{"formula": "fourth transition state in the aqueous cleavage of the Ge-O bond of GeF3-OSiH3 (a cluster model of SiGe's oxide) by H2O2 (keeping its O-O bond)", "case": "3 further explicit waters, etchant at 1 mol/L, associative path; at this point: Ge-O breaks", "xc": "B3LYP-D4/C-PCM", "Ge(central)–O(leaving) bond length [angstrom]": 3.346, "absolute value of the imaginary frequency [cm^-1]": 42}
{"formula": "In-Zn-O in the amorphous phase (In:Zn at. ratio 1:2)", "case": "O atom (bonded to 1 In and 3 Zn; 3.59 Å from the defect) at an O vacancy holding two H (charge +2; as one H on metal and a hydroxyl; the missing O was bonded to 2 In and 2 Zn; nearest metals Zn at 2.0 Å, In at 2.1 Å, In at 2.6 Å, Zn at 3.0 Å and Zn at 3.0 Å)", "xc": "HSE06 on r2SCAN geometries", "remark": "such values missed their lab check; a learned potential made the glass", "¹⁷O QCC (C_Q) [MHz]": 2.02}
{"formula": "the reactant complex of the gas-phase ligand exchange SiBr4 + AlCl3 → SiBr3Cl + AlBrCl2", "case": "singlet", "xc": "r2SCAN-D4//ωB97X-D3(BJ)", "remark": "not checked against measurements", "enthalpy at 298 K with respect to the infinitely separated reactants [kJ mol⁻¹]": -31.4}
{"formula": "gaseous IrCp", "case": "name: (cyclopentadienyl)iridium", "xc": "binary-encounter-Bethe (BEB) theory on Hartree-Fock orbitals with an ωB97M-V threshold", "remark": "not checked against measurements; Hartree-Fock's electronic state may differ from DFT's", "total ionization cross section at an incident electron energy of 50 eV [Å²]": 16.9, "total ionization cross section at an incident electron energy of 70 eV [Å²]": 17.6, "total ionization cross section at an incident electron energy of 100 eV [Å²]": 17.0, "total ionization cross section at an incident electron energy of 200 eV [Å²]": 13.5, "total ionization cross section at an incident electron energy of 500 eV [Å²]": 7.91, "total ionization cross section at an incident electron energy of 1000 eV [Å²]": 4.80}
{"formula": "OH-terminated amorphous Ta₂O₅ (4.7 OH nm⁻²)", "case": "bis(ethylcyclopentadienyl)ruthenium adsorbed on a full inhibitor layer of acetylacetone (enol) (bound by Hacac + OH* → C5H7O2* + H2O; 3.1 per nm²), less one molecule per cell,, A = 1.27 nm² per cell", "xc": "r2SCAN+rVV10", "remark": "one patch of a glass that a learned potential made; the slab has a lower form", "nearest-neighbour distance from the molecule's C to surface H [angstrom]": 2.15, "vertical distance of the precursor's Ru above the undisturbed layer's highest heavy atom [angstrom]": -1.2, "total Bader charge of the adsorbed molecule [e]": 0.03}
{"formula": "γ-HTi", "sg": "P4₂/mmc, no. 131", "case": "at the r2SCAN equilibrium geometry", "xc": "PBEsol + Boltzmann transport with a constant mean free path", "remark": "not checked against measurements; the lattice has imaginary phonons at 295 K in one or more functionals", "transverse orbital magnetoresistance Δρ/ρ at Bλ = 100 T nm (averaged over three axes) [%]": 1.3, "transverse orbital magnetoresistance Δρ/ρ at Bλ = 1000 T nm (averaged over three axes) [%]": 42, "orbital Δρ/ρ (B ∥ I, three-axis average, Bℓ = 100 T nm) [%]": 0.24, "orbital Δρ/ρ (B ∥ I, three-axis average, Bℓ = 1000 T nm) [%]": 7.8}
{"formula": "C40 Si₂Ta", "sg": "P6₂22, no. 180", "xc": "LAK", "remark": "not checked against measurements", "specific Sharvin conductance, (0001) plane [×10¹⁵ S/m²]": 0.339, "specific Sharvin conductance, (10-10) plane [×10¹⁵ S/m²]": 0.366, "specific Sharvin conductance, (11-20) plane [×10¹⁵ S/m²]": 0.385, "specific Sharvin conductance, (10-11) plane [×10¹⁵ S/m²]": 0.391, "mean ballistic G/A, averaged over all planes [×10¹⁵ S/m²]": 0.384}
{"formula": "oxygen vacancy complexed with nitrogen in the vicinity of the interface of amorphous Al₂O₃ with bixbyite-type In₂O₃(001)", "case": "at a depth of 1.9 Å in amorphous Al₂O₃ from interface 1", "xc": "r²SCAN", "remark": "one site in one model; includes a wider rearrangement of the stack; a lower structure may be missing; not checked against measurements", "N binding energy at fixed charge state q = +2 (free-atom reference, positive = bound) [eV]": 0.93, "binding energy relative to an isolated N atom (positive when bound) with the Fermi level at the valence band maximum of bixbyite In₂O₃ [eV]": 1.24, "Eb vs. free N atom (EF = Ev + Eg/2 in bixbyite In₂O₃, > 0 if bound) [eV]": 0.93, "N removal energy referenced to the free atom at EF = Ev + Eg of bixbyite In₂O₃ (positive if bound) [eV]": 2.03}
{"formula": "glassy InGaZnO₄", "case": "O atom (bonded to 1 Ga and 2 Zn at 1.86 to 1.98 Å), undefected host, quenched structure no. 6", "xc": "r²SCAN", "remark": "such values missed their lab check; a learned potential made the glass", "¹⁷O QCC (C_Q) [MHz]": -3.24, "asymmetry parameter of the nuclear quadrupole interaction": 0.86}
{"formula": "amorphous In-Ga-Zn-O (In:Ga:Zn = 2:2:1)", "case": "In atom (bonded to 6 O; 3.83 Å from the defect) at interstitial H (charge +1; as a hydroxyl; nearest metals Ga at 2.4 Å, In at 2.5 Å, Ga at 2.5 Å, Zn at 2.6 Å and Ga at 2.9 Å)", "xc": "LAK on r2SCAN geometries", "remark": "such values missed their lab check, which had only other elements; a learned potential made the glass", "¹¹⁵In nuclear quadrupole coupling constant (C_Q) [MHz]": 232}
{"formula": "HfO₂, tetragonal, S.G. P42/nmc, 6.25% of cation sites occupied by Sn", "case": "Hf₃₀Sn₂O₆₄ SQS supercell, one configuration, matched to the polar phase's (111) plane at 0% biaxial strain, own lowest-energy orientation", "xc": "DFT-LDA", "remark": "not checked against measurements", "calculated electronic band gap (counting any defect levels) [eV]": 4.1}
{"formula": "wurtzite Ga₀.₇₅Sc₀.₂₅N doped with O (6.25% of anion sites), charge-compensated by cation vacancies (2.08% of cation sites)", "case": "zero pressure, one Ga₃₅Sc₁₂N₄₅O₃ SQS, single-domain state", "xc": "DFT-LDA", "remark": "not checked against measurements", "elastic modulus C11 [GPa]": 287, "elastic modulus C12 [GPa]": 138, "elastic modulus C13 [GPa]": 120, "elastic modulus C33 [GPa]": 250, "elastic modulus C44 [GPa]": 74}